Calculations on the gas-phase protolysis Ti(N(CH3)2)2Cl2 + CH3OH → Ti(N(CH3)2)2(CH3O)Cl + HCl with transition-state theory with Eckart tunneling on r2SCAN-D4//ωB97X-D3(BJ) (remark: the same calculation in ωB97M-V missed its lab check on rates) yield a log₁₀ of the second-order rate constant (cm³ molecule⁻¹ s⁻¹) in the infinite-pressure limit at 100 °C of -15.5, a log₁₀ of the second-order rate constant (cm³ molecule⁻¹ s⁻¹) in the infinite-pressure limit at 200 °C of -15.4, a log₁₀ of the second-order rate constant (cm³ molecule⁻¹ s⁻¹) in the infinite-pressure limit at 300 °C of -15.3 and a log₁₀ of the second-order rate constant (cm³ molecule⁻¹ s⁻¹) in the infinite-pressure limit at 400 °C of -15.2. With rev-vdW-DF2, we obtain for the band of the rock of CH3 bonded to Pt (the lower in wavenumber of 2 such; one mode per cell) at the reacting site after the step Pt(MeCp)Me3 → Pt(MeCp)Me2* + Me* on pristine Mo(110) slab (1.1 nm² supercell) (remark: such values missed their lab check in r2SCAN+rVV10; other bonds also changed, which the equation doesn't show; the product may have lower forms) a harm. freq. of 683 cm^-1.